CH₃NH(ads) → CH₂NH(ads) + H(ads) on the Rh(111) surface was studied in harmonic transition-state theory on RPBE//rev-vdW-DF2, where its log10(k1/s⁻¹), forward step, T = 200 °C equals 6.1, its log10(k1/s⁻¹), forward step, T = 300 °C equals 7.3, its log10(k1/s⁻¹), forward step, T = 400 °C equals 8.1 and its log10 kb (s⁻¹ per site, unit coverages) at 300 °C equals 7.0. the reaction Si(CH3)(OC(CH3)(CHC(CH3)(O)))* → SiOC(CH3)(CHC(CH3)(O))* + CH3* on Ru(0001) was studied in harmonic transition-state theory on RPBE//rev-vdW-DF2, where its log10(k1/s⁻¹), forward step, T = 200 °C equals -4.9, its log10(k1/s⁻¹), forward step, T = 300 °C equals -1.8, its log10(k1/s⁻¹), forward step, T = 400 °C equals 0.3 and its log10 kb (s⁻¹ per site, unit coverages) at 300 °C equals 3.1. Within harmonic transition-state theory on RPBE//rev-vdW-DF2, MoO(C₆H₆)(a) → MoO(a) + C₆H₆(a) on the molybdenum (110) surface (remark: the saddle has no imaginary mode on a rigid slab) is found to have a log10(k1/s⁻¹), forward step, T = 200 °C of 6.6, a log10(k1/s⁻¹), forward step, T = 300 °C of 7.7, a log10(k1/s⁻¹), forward step, T = 400 °C of 8.4 and a log10 kb (s⁻¹ per site, unit coverages) at 300 °C of 8.8. CH₃NCH₂* dissociation to CH₃N* + CH₂* on Al₃Ta(110)-Al was studied in harmonic transition-state theory on rev-vdW-DF2 (remark: this method missed its lab check on barriers), where its log10(k1/s⁻¹), forward step, T = 200 °C equals 4.1, its log10(k1/s⁻¹), forward step, T = 300 °C equals 5.8, its log10(k1/s⁻¹), forward step, T = 400 °C equals 7.1, its log10 kb (s⁻¹ per site, unit coverages) at 300 °C equals -1.1 and its log10 of the reaction probability per incident gas molecule at 300 °C equals 0.0. the dissociation of adsorbed RhH(CO)₂ into adsorbed Rh(CO)₂ and H on the Al/Rh-terminated RhAl(110) surface was studied in harmonic transition-state theory on RPBE//rev-vdW-DF2, where its log10(k1/s⁻¹), forward step, T = 200 °C equals 11.7, its log10(k1/s⁻¹), forward step, T = 300 °C equals 12.0, its log10(k1/s⁻¹), forward step, T = 400 °C equals 12.2 and its log10 kb (s⁻¹ per site, unit coverages) at 300 °C equals 9.7. Al(CH₃)Cl₂* → Al(CH₃)Cl* + Cl* on the Al-terminated θ-CuAl₂(001) surface was studied in harmonic transition-state theory on optB88-vdW//rev-vdW-DF2 (remark: the same calculation in rev-vdW-DF2 missed its lab check on barriers), where its log10(k1/s⁻¹), forward step, T = 200 °C equals 9.8, its log10(k1/s⁻¹), forward step, T = 300 °C equals 10.4, its log10(k1/s⁻¹), forward step, T = 400 °C equals 10.8, its log10 kb (s⁻¹ per site, unit coverages) at 300 °C equals 10.4 and its log10 of the reaction probability per incident gas molecule at 300 °C equals 0.0. the step SiH₄* + Br* → SiH₃* + HBr* on the Si-terminated (112) facet of the tetragonal phase of WSi₂ was studied in harmonic transition-state theory on optB88-vdW//rev-vdW-DF2 (remark: the same calculation in rev-vdW-DF2 missed its lab check on barriers), where its base-10 logarithm of the per-site forward rate constant in s⁻¹ at 200 °C and unit coverages equals -3.0, its base-10 logarithm of the per-site forward rate constant in s⁻¹ at 300 °C and unit coverages equals -0.5, its base-10 logarithm of the per-site forward rate constant in s⁻¹ at 400 °C and unit coverages equals 1.2 and its log10 kb (s⁻¹ per site, unit coverages) at 300 °C equals 6.4. Within harmonic transition-state theory on RPBE//rev-vdW-DF2, the reaction OH* → H* + O* on Si-terminated MnP-type RhSi(011) (axes b < a < c) is found to have a log10(k1/s⁻¹), forward step, T = 200 °C of -2.7, a log10(k1/s⁻¹), forward step, T = 300 °C of 0.0, a log10(k1/s⁻¹), forward step, T = 400 °C of 1.9 and a log10 kb (s⁻¹ per site, unit coverages) at 300 °C of 9.9. the reaction Al(N(CH3)2)2(Cp)* → Al(N(CH3)2)2* + (Cp)* on Al-terminated Al3Ti(110) was studied in harmonic transition-state theory on rev-vdW-DF2 (remark: this method missed its lab check on barriers; the barrier may be too low, as DFT didn't follow the whole path), where its log10(k1/s⁻¹), forward step, T = 200 °C equals 7.8, its log10(k1/s⁻¹), forward step, T = 300 °C equals 8.7, its log10(k1/s⁻¹), forward step, T = 400 °C equals 9.3, its log10 kb (s⁻¹ per site, unit coverages) at 300 °C equals 5.1 and its log10 of the reaction probability per incident gas molecule at 300 °C equals 0.0. Within harmonic transition-state theory on optB88-vdW//rev-vdW-DF2, the reaction AlH(MeCp)* → Al(MeCp)* + H* on Al/Sc-terminated Al3Sc(111) (remark: the same calculation in rev-vdW-DF2 missed its lab check on barriers) is found to have a log10(k1/s⁻¹), forward step, T = 200 °C of 11.0, a log10(k1/s⁻¹), forward step, T = 300 °C of 11.4, a log10(k1/s⁻¹), forward step, T = 400 °C of 11.7 and a log10 kb (s⁻¹ per site, unit coverages) at 300 °C of 10.1. Within harmonic transition-state theory on RPBE//rev-vdW-DF2, the reaction MoO(OH)* + H* → MoO* + H2O* on Mo/Si-terminated tetragonal MoSi2(110) (remark: the saddle is only one stage's, and another may be higher; DFT didn't follow the whole path) is found to have a base-10 logarithm of the per-site forward rate constant in s⁻¹ at 200 °C and unit coverages of -5.9, a base-10 logarithm of the per-site forward rate constant in s⁻¹ at 300 °C and unit coverages of -2.5, a base-10 logarithm of the per-site forward rate constant in s⁻¹ at 400 °C and unit coverages of -0.2 and a log10 kb (s⁻¹ per site, unit coverages) at 300 °C of 10.6. Within harmonic transition-state theory on RPBE//rev-vdW-DF2, the reaction CoCl* + H* → Co* + HCl* on Co/Si-terminated CoSi2(110) is found to have a base-10 logarithm of the per-site forward rate constant in s⁻¹ at 200 °C and unit coverages of 7.3, a base-10 logarithm of the per-site forward rate constant in s⁻¹ at 300 °C and unit coverages of 8.3, a base-10 logarithm of the per-site forward rate constant in s⁻¹ at 400 °C and unit coverages of 9.0 and a log10 kb (s⁻¹ per site, unit coverages) at 300 °C of 10.7. the reaction CH3CCH* → CH3CC* + H* on Cu(111) was studied in harmonic transition-state theory on rev-vdW-DF2 (remark: this method missed its lab check on barriers), where its log10(k1/s⁻¹), forward step, T = 200 °C equals -0.5, its log10(k1/s⁻¹), forward step, T = 300 °C equals 2.2, its log10(k1/s⁻¹), forward step, T = 400 °C equals 4.1, its log10 kb (s⁻¹ per site, unit coverages) at 300 °C equals 4.6 and its log10 of the reaction probability per incident gas molecule at 300 °C equals -3.0. the reaction cyclo[CH(SiCl2)CHCHCHCH]* → (Cp)* + SiCl2* on Sc/Si-terminated ScSi(010) (axes c < a < b) was studied in harmonic transition-state theory on rev-vdW-DF2 (remark: this method missed its lab check on barriers; the program warned about an electronic state; the saddle is mainly another motion than the bond's breaking; further bonds break past the saddle), where its log10(k1/s⁻¹), forward step, T = 200 °C equals 8.7, its log10(k1/s⁻¹), forward step, T = 300 °C equals 9.3 and its log10(k1/s⁻¹), forward step, T = 400 °C equals 9.8. the reaction SiC* → C* + Si* on Ni-terminated δ-Ni2Si(100) (axes b < a < c) was studied in harmonic transition-state theory on r2SCAN+rVV10//rev-vdW-DF2 (remark: the same calculation in rev-vdW-DF2 missed its lab check on barriers; the surface itself rearranges), where its log10(k1/s⁻¹), forward step, T = 200 °C equals 9.5, its log10(k1/s⁻¹), forward step, T = 300 °C equals 10.0, its log10(k1/s⁻¹), forward step, T = 400 °C equals 10.4 and its log10 kb (s⁻¹ per site, unit coverages) at 300 °C equals 9.8. Within harmonic transition-state theory on optB88-vdW//rev-vdW-DF2, breakdown of Hf(HBr)NBr already adsorbed on Hf/N-terminated HfN(100) into HfNBr* and HBr* (remark: the same calculation in rev-vdW-DF2 missed its lab check on barriers; the program warned about an electronic state; freeing the products takes more than this barrier; a reactant or product has no intact minimum; further bonds break past the saddle) is found to have a log10(k1/s⁻¹), forward step, T = 200 °C of 9.9, a log10(k1/s⁻¹), forward step, T = 300 °C of 10.4 and a log10(k1/s⁻¹), forward step, T = 400 °C of 10.8. Within harmonic transition-state theory on optB88-vdW//rev-vdW-DF2, the reaction CH3CH2C* → CH3CHC* + H* on Si-terminated C54-TiSi2(111) (remark: the same calculation in rev-vdW-DF2 missed its lab check on barriers) is found to have a log10(k1/s⁻¹), forward step, T = 200 °C of 7.0, a log10(k1/s⁻¹), forward step, T = 300 °C of 8.0, a log10(k1/s⁻¹), forward step, T = 400 °C of 8.7 and a log10 kb (s⁻¹ per site, unit coverages) at 300 °C of 8.4. Within harmonic transition-state theory on rev-vdW-DF2, the reaction Ni(CH3N(CH3)CH2CHN(CH3)CH3)* → Ni* + CH3N(CH3)CH2CHN(CH3)CH3* on Si-terminated NiSi2(111) (remark: this method missed its lab check on barriers; an earlier saddle may be higher) is found to have a log10(k1/s⁻¹), forward step, T = 200 °C of 4.2, a log10(k1/s⁻¹), forward step, T = 300 °C of 5.8, a log10(k1/s⁻¹), forward step, T = 400 °C of 7.0 and a log10 kb (s⁻¹ per site, unit coverages) at 300 °C of 7.0. Within harmonic transition-state theory on r2SCAN+rVV10//rev-vdW-DF2, the CH₃NH_ads → CH₃_ads + NH_ads step on the Ru/Si-terminated surface of CsCl-type RuSi(110) (remark: the same calculation in rev-vdW-DF2 missed its lab check on barriers) is found to have a log10(k1/s⁻¹), forward step, T = 200 °C of -4.5, a log10(k1/s⁻¹), forward step, T = 300 °C of -1.4, a log10(k1/s⁻¹), forward step, T = 400 °C of 0.8 and a log10 kb (s⁻¹ per site, unit coverages) at 300 °C of -3.7. Within harmonic transition-state theory on optB88-vdW//rev-vdW-DF2, the reaction Ir(acac)* → Ir* + acac* on Si-terminated IrSi(011) (axes b < a < c) (acac: acetylacetonate) (remark: the same calculation in rev-vdW-DF2 missed its lab check on barriers; the barrier may be too low, as DFT didn't follow the whole path) is found to have a log10(k1/s⁻¹), forward step, T = 200 °C of 4.3, a log10(k1/s⁻¹), forward step, T = 300 °C of 5.8, a log10(k1/s⁻¹), forward step, T = 400 °C of 6.8 and a log10 kb (s⁻¹ per site, unit coverages) at 300 °C of 10.0. CH₃CH₂C* -> CH₃CHC* + H* on γ-TiAl(110) with Al termination was studied in harmonic transition-state theory on RPBE//rev-vdW-DF2, where its log10(k1/s⁻¹), forward step, T = 200 °C equals 2.8, its log10(k1/s⁻¹), forward step, T = 300 °C equals 4.6, its log10(k1/s⁻¹), forward step, T = 400 °C equals 5.8 and its log10 kb (s⁻¹ per site, unit coverages) at 300 °C equals 4.4. Within harmonic transition-state theory on r2SCAN+rVV10//rev-vdW-DF2, the formation of MoO(HCl)N* from MoO(NH)Cl* on the Mo/N-terminated (001) surface of β-Mo₂N (remark: the same calculation in rev-vdW-DF2 missed its lab check on barriers) is found to have a log10(k1/s⁻¹), forward step, T = 200 °C of -13.3, a log10(k1/s⁻¹), forward step, T = 300 °C of -8.5, a log10(k1/s⁻¹), forward step, T = 400 °C of -5.1 and a decadic logarithm of the backward rate coefficient in s⁻¹ at 300 °C of 9.1. Within harmonic transition-state theory on optB88-vdW//rev-vdW-DF2, the dissociation of adsorbed AlH₃(N(CH₃)₃) into adsorbed AlH₃ and adsorbed N(CH₃)₃ on Al-terminated RuAl(100) (remark: the same calculation in rev-vdW-DF2 missed its lab check on barriers) is found to have a log10(k1/s⁻¹), forward step, T = 200 °C of 6.9, a log10(k1/s⁻¹), forward step, T = 300 °C of 8.2, a log10(k1/s⁻¹), forward step, T = 400 °C of 9.0, a log10 kb (s⁻¹ per site, unit coverages) at 300 °C of 8.3 and a log10 of the reaction probability per incident gas molecule at 300 °C of 0.0. Nb(cyclo[CCHCHCHCH])(CO)₄* dissociation on Si-terminated NbSi₂(101̄2) (forming Nb(CO)₄* + cyclo[CCHCHCHCH]*) was studied in harmonic transition-state theory on optB88-vdW//rev-vdW-DF2 (remark: the same calculation in rev-vdW-DF2 missed its lab check on barriers; the surface itself rearranges), where its log10(k1/s⁻¹), forward step, T = 200 °C equals 3.8, its log10(k1/s⁻¹), forward step, T = 300 °C equals 5.9, its log10(k1/s⁻¹), forward step, T = 400 °C equals 7.4 and its log10 kb (s⁻¹ per site, unit coverages) at 300 °C equals -1.9.